| Crystal | Space group | Theory | Pd–neighbour distance averaged over the 8 closest atoms [Å] |
|---|---|---|---|
| Ni2PdSn4 | P1 | r2SCAN | 2.729 |